{"compound": "isolated Os⁰–Hg⁰ atom pair", "system": "lowest electronic state found, the interaction energy over the bare nuclei's repulsion", "method": "scalar-relativistic r²SCAN", "remark": "not checked against measurements; lacks spin-orbit coupling, which matters here", "screening function (2 Å apart)": 9.71e-05, "screening function (2.2 Å apart)": 2.94e-05, "screening function (2.4 Å apart)": -6.94e-07, "screening function (2.6 Å apart)": -1.12e-05}